* Mg5Zn2O7 [C2/m], Ga on Mg's site: a hydrogen-like model (on r2SCAN's band mass) (remark: a hydrogen-like estimate) distance of the deepest charge transition level from the closer band edge, calculated with HSE06 0.03 eV, gallium donor binding energy below the conduction band edge with the HSE06 hybrid functional 0.03 eV
* ilmenite-type zinc metasilicate, F_O: a hydrogen-like model (on r2SCAN's band mass) (remark: a hydrogen-like estimate) distance of the deepest charge transition level from the closer band edge, calculated with HSE06 0.03 eV, HSE06 donor transition level of the dopant below the conduction-band minimum 0.03 eV